First-principles data

Crystal & Space group & Theory & Remark & E$_{form}$ [eV per atom] \\
\hline
W2TaMoGe2Si6 & I4mm & LDA & doubtful: it includes the strain energy of another functional's geometry & -0.38 \\
In2AlP2As & P3m1 & GGA-PBE & - & -0.32 \\
cubic Rb$_{2}$ScTlCl$_{6}$ & Fm-3m & GGA-PBEsol & - & -1.89 \\
monoclinic CuZnS$_{4}$ & P2$_{1}$/c & revTPSS & doubtful: it includes the strain energy of another functional's geometry & -0.22 \\